1. tetragonal Hf4Ba5S13 (space group I4/mmm, no. 139): r2SCAN+rVV10 volume 25 Å³/atom
2. tetragonal Au3BaSi (space group I4mm, no. 107): r2SCAN volume 23 Å³/atom